First-principles data

- K₂PaS₆U (P4/mmm): r²SCAN+rVV10 K 3p orbital occupancy per atom 6.0, occupied K 3p band center relative to the valence band maximum -13.32 eV, Pa 6d orbital occupancy per atom 2.8, Pa 5f orbital occupancy per atom 1.7, occupied Pa 5f band center relative to the valence band maximum -1.66 eV, U 6d orbital occupancy per atom 2.7
- As₃K₅Pb₃ (Pnma): r²SCAN+rVV10 K 3p orbital occupancy per atom 6.0, occupied K 3p band center relative to the valence band maximum -14.72 eV, Pb 6s orbital occupancy per atom 1.7, occupied Pb 6s band center relative to the valence band maximum -8.02 eV, Pb 6p orbital occupancy per atom 2.4, As 4s orbital occupancy per atom 1.7